First-principles data

| Crystal | Case | Theory | Remark | Nuclear quadrupole coupling constant C_Q of ¹⁷O [MHz] | Asymmetry parameter of the nuclear quadrupole interaction |
|---|---|---|---|---|---|
| amorphous InGaZnO4 with a low mass density of 5.24 g cm⁻³ | O atom (bonded to 1 In, 2 Ga and 1 Zn at 1.90 to 2.28 Å), defect-free, melt-quenched sample 2 | r2SCAN | such values missed their lab check; a learned potential made the glass | 4.67 | 0.38 |